| crystal | space group | method | result | experimental value |
|---|---|---|---|---|
| germanium oxide | I-42d | r2SCAN | bulk modulus 28 GPa | GeO2 (rutile, P42/mnm): bulk modulus = 265 GPa |
| TiVCr | I4mm | r2SCAN | largest spin moment within a sphere 1.91 μB | - |
| NaHgBrF2 | P21/m | r2SCAN+rVV10 | field gradient Vzz (Na) 1.60 ×10²¹ V/m²; field gradient's asymmetry (Na) 0.73; quadrupole coupling size (Na) 4.03 MHz; highest NQR line (Na) 2.19 MHz; field gradient Vzz (Br) 38.7 ×10²¹ V/m²; field gradient's asymmetry (Br) 0.08 | - |
| MgAg2Zn2 | P4/mbm | r2SCAN | unscreened plasma energy of free electrons 5.87 eV; least unscreened plasma energy over polarisations 5.71 eV; lowest plasmon 10.77 eV; plasmonic quality −ε1/ε2 at 633 nm 0.51; sunlight absorbed by an opaque piece 26 %; daylight through a 10 nm film 14 % | - |
| Mg2RhGa3 | C2/c | r2SCAN | field gradient Vzz (Mg) 1.67 ×10²¹ V/m²; field gradient's asymmetry (Mg) 0.46; quadrupole coupling size (Mg) 8.02 MHz; highest NQR line (Mg) 2.32 MHz; field gradient Vzz (Rh) 3.96 ×10²¹ V/m²; field gradient's asymmetry (Rh) 0.48 | - |
| Fr2ThBr6 | Fm-3m | r2SCAN+rVV10 | energy above hull 0.0 meV/atom; density 5.48 g/cm³; formation energy with spin-orbit coupling -2.063 eV/atom | - |
| Y2Sn3 | P4/m | r2SCAN | volume 27 Å³/atom | - |
| Gd3Ni2 | C2/m | r2SCAN | resistivity times mean free path along worst axis 29.7 ×10⁻¹⁶ Ω m²; spin polarisation of current 2 % | - |